Computed values

With DFT (r2SCAN), we obtain for an O atom (bonded to 2 In, 1 Ga and 1 Zn; 3.89 Å from the defect) at interstitial H (charge -1; as H on metal; nearest metals Ga at 1.6 Å, In at 2.0 Å, Ga at 2.9 Å, Ga at 3.1 Å and Ga at 3.1 Å) in amorphous InGaZnO4 with a low mass density of 5.24 g cm⁻³ (remark: such values missed their lab check; a learned potential made the glass; usually not the lowest form at this charge) an electric quadrupole coupling constant C_Q of the O-17 nucleus of -1.70 MHz and a ηQ of 0.28.